| Crystal | Case | Method | Result |
|---|---|---|---|
| reactant complex of the gas-phase protolysis Ru(acac)2(CO)2 + N2H4 → Ru(NH2NH)(acac)(CO)2 + Hacac | singlet; Hacac: acetylacetone (enol), acac: acetylacetonate | ωB97X-D3(BJ) | r(H–O) for the bond made in the reaction 1.71 Å; MBO of the H–O bond that forms in the reaction 0.09 |
| transition state of the gas-phase addition MoO2(acac)2 + CH3OH → MoO(CH3O)(acac)2(OH) | singlet path; acac: acetylacetonate | ωB97X-D3(BJ) | bond-breaking H···O distance 1.23 Å; Mayer bond order for the H-O bond being cleaved 0.44; r_Mo–O (forming bond) 2.17 Å; Mayer bond order of the forming Mo-O bond 0.65; r_H–O (forming bond) 1.18 Å; Mayer bond order of the forming H-O bond 0.51 |
| the reactant complex of the gas-phase protolysis Ti(CH3CH(CH3)O)4 + HCl → Ti(CH3CH(CH3)O)3Cl + CH3CH(CH3)OH | singlet | ωB97X-D3(BJ) | r(H–O) for the bond made in the reaction 1.63 Å; MBO of the H–O bond that forms in the reaction 0.08 |
| transition state of the gas-phase silylation Cu(dmap)2 + SiH2Cl2 → Cu(SiHCl2)(dmap) + Hdmap | doublet path, step 1 of 2; Hdmap: 1-dimethylamino-2-propanol, dmap: 1-dimethylamino-2-propoxide | ωB97X-D3(BJ) | r(H–O) for the bond made in the reaction 1.26 Å; MBO of the H–O bond that forms in the reaction 0.33 |
| reactant complex of the gas-phase addition W((CH3)3CN)2(N(CH3)2)2 + CH3OH → W((CH3)3CNH)((CH3)3CN)(N(CH3)2)2(CH3O) | total electron spin 0 | ωB97X-D3(BJ) | length of the H–O bond that is cleaved in the reaction 0.97 Å; MBO of the H–O bond that breaks in the reaction 0.92; r(W–O) for the bond made in the reaction 3.81 Å; MBO of the W–O bond that forms in the reaction 0.04; r(H–N) for the bond made in the reaction 3.00 Å; MBO of the H–N bond that forms in the reaction 0.00 |
| gas-phase reaction Rh(CH3O)F5 + CH3OH → Rh(CH3O)2F4 + HF | - | ωB97X-D3(BJ) | internuclear distance of the reacting H–O bond in the second reactant 0.96 Å; MBO of the reacting H–O bond in reactant 2 0.98 |
| reactant complex of the gas-phase protolysis Cu(P(CH3)3)(acac) + CH3OH → Cu(P(CH3)3)(CH3O) + Hacac | singlet; Hacac: acetylacetone (enol), acac: acetylacetonate | ωB97X-D3(BJ) | r(H–O) for the bond made in the reaction 1.76 Å; MBO of the H–O bond that forms in the reaction 0.07 |
| product complex of the gas-phase silylation Ir(acac)3 + SiH4 → Ir(SiH3)(acac)2 + Hacac | singlet; Hacac: acetylacetone (enol), acac: acetylacetonate | ωB97X-D3(BJ) | r(H–O) for the bond made in the reaction 1.01 Å; MBO of the H–O bond that forms in the reaction 0.86 |
| vapor-phase protolysis Ni(acac)2 + HCOOH -> Ni(HCOO)(acac) + Hacac | Hacac: acetylacetone (enol), acac: acetylacetonate | ωB97X-D3(BJ) | internuclear distance of the reacting H–O bond in the second reactant 0.97 Å; MBO of the reacting H–O bond in reactant 2 0.95 |